LiNbO3-type LiTaO₃, Nb_Ta center | r²SCAN with HSE06 band edges (remark: the carriers may be the host's own; a charge may not be stable) | no-phonon line energy for electron trapping by the defect in charge state +3: 4.50 eV | lattice reorganization energy λ (e⁻ capture, initial q = +3): 1.33 eV | average phonon energy for electron capture in charge state +3: 78 meV | lower bound to the Huang-Rhys S factor for electron capture at a centre in charge state +3: 17.0 | classical barrier for nonradiative electron capture in the +3 charge state: 1.89 eV | PL band width W(300 K) for electron capture by the +3 state: 0.80 eV
C-type Dy<sub>2</sub>O<sub>3</sub>, copper atom occupying a dysprosium lattice site, Wyckoff 8a site, 6-fold coordinated by O, mean neighbour distance 2.28 Å | DD-RSH-CAM (remark: this method missed its lab check on levels) | no-phonon line energy for electron trapping by the defect in charge state 0: 4.62 eV | lattice reorganization energy λ (e⁻ capture, initial q = 0): 1.41 eV | average phonon energy for electron capture in charge state 0: 62 meV | lower bound to the Huang-Rhys S factor for electron capture at a centre in charge state 0: 22.9 | classical barrier for nonradiative electron capture in the 0 charge state: 1.82 eV | luminescence peak if a centre of charge 0 captures an electron radiatively: 3.21 eV